Computed values

At the PET-MAD-S 1.6 (machine-learned potential) level, orthorhombic Y2Pt in Pnma shows an E_form of -1.01 eV atom⁻¹.
According to r2SCAN meta-GGA, trigonal Nb3Si5C8 in P3m1 has an E_form of -0.05 eV atom⁻¹.
At the r2SCAN+D3(BJ) level, trigonal ZrSn2S6 in P-3m1 shows an E_form of -1.01 eV atom⁻¹.
According to rVV10, monoclinic PtPd2Se6 in C2/m has an E_form of -0.29 eV atom⁻¹.
At the r2SCAN-L level, HfFeRhIn in F-43m shows an E_form of -0.41 eV atom⁻¹.
According to WC, In5AlP3Sb3 in P3m1 (remark: doubtful: it includes the strain energy of another functional's geometry) has an E_form of -0.12 eV atom⁻¹.
At the HSE06 hybrid DFT level, orthorhombic Hg8SeTe7 in Pmm2 shows an E_form of -0.28 eV atom⁻¹.
At the optB88-vdW level, orthorhombic LaAu in Pnma shows an E_form of -0.83 eV atom⁻¹.
According to SCAN, tetragonal Sr2RuS4 in I4/mmm (remark: doubtful: it includes the strain energy of another functional's geometry) has an E_form of -1.33 eV atom⁻¹.
According to PET-OMAD-S (machine-learned potential), InSbTe2 in Imma has an E_form of -0.17 eV atom⁻¹.
At the MS1 level, rhombohedral Mn3Cr3Ge2 in R32 (remark: doubtful: it includes the strain energy of another functional's geometry) shows an E_form of 0.07 eV atom⁻¹.
According to r2SCAN meta-GGA, cubic V3GaC in Pm-3m has an E_form of -0.37 eV atom⁻¹.
At the MACE-MPA-0 (machine-learned potential) level, Ta2Ag9Ni in I4/mmm (I4/mmm order with 56% unlike pairs) shows an E_form of 0.31 eV atom⁻¹.
According to MS2, orthorhombic CuAlSnSe4 in Imma has an E_form of -0.54 eV atom⁻¹.
At the DFT-LDA level, triclinic Si2S3Se in P1 (P1 site ordering) (remark: doubtful: it includes the strain energy of another functional's geometry) shows an E_form of -0.62 eV atom⁻¹.
At the DFT (PBEsol) level, monoclinic Pt2NiAg3 in C2/m shows an E_form of 0.04 eV atom⁻¹.
According to BEEF-vdW, triclinic NbPtS2TeSe in P1 (ordering with P1 symmetry, 80% of pairs unlike) (remark: doubtful: it includes the strain energy of another functional's geometry) has an E_form of -0.53 eV atom⁻¹.
According to HSE06 hybrid DFT, NiNb2Se6 in C2/m (remark: doubtful: it includes the strain energy of another functional's geometry) has an E_form of -0.81 eV atom⁻¹.
According to DFT-LDA, rhombohedral HgZnSeTe in R3m has an E_form of -0.34 eV atom⁻¹.
At the PET-OMAD-S+D3(BJ) (machine-learned potential) level, rhombohedral W2S3Se in R3m (ordering with R3m symmetry, 5% of pairs unlike) shows an E_form of -0.91 eV atom⁻¹.
According to r2SCAN+D3(BJ), rhombohedral VMoS2Se2 in R3m has an E_form of -0.93 eV atom⁻¹.
According to MACE-MPA-0 (machine-learned potential), cubic Sc3AlO in Pm-3m has an E_form of -1.52 eV atom⁻¹.
At the DFT (PBEsol) level, rhombohedral Cu2Cd2PSb in R3m shows an E_form of 0.15 eV atom⁻¹.
At the MACE-MPA-0 (machine-learned potential) level, tetragonal WPt3 in P4/mmm shows an E_form of -0.23 eV atom⁻¹.
According to r2SCAN+rVV10, HfSnPt2S8 in P2/m has an E_form of -0.84 eV atom⁻¹.
At the DFT-LDA level, tetragonal IrTi4Al5 in P4/mmm (remark: doubtful: it includes the strain energy of another functional's geometry) shows an E_form of -0.51 eV atom⁻¹.
According to SevenNet-l3i5 (machine-learned potential), cubic Ba2NdRuO6 in Fm-3m has an E_form of -2.35 eV atom⁻¹.
According to DFT (PBEsol), InMn4NiSe8 in F-43m has an E_form of -0.38 eV atom⁻¹.
At the DFT (PBEsol) level, TiPdNiGa in F-43m shows an E_form of -0.59 eV atom⁻¹.
According to PET-OMat-S (machine-learned potential), CeRu2P2 in I4/mmm has an E_form of -1.02 eV atom⁻¹.
According to DFT (PBEsol), monoclinic InSeF in C2/m (remark: doubtful: it includes the strain energy of another functional's geometry) has an E_form of -1.36 eV atom⁻¹.
At the MS-B86bl level, PdGeSi in P4/nmm shows an E_form of -0.15 eV atom⁻¹.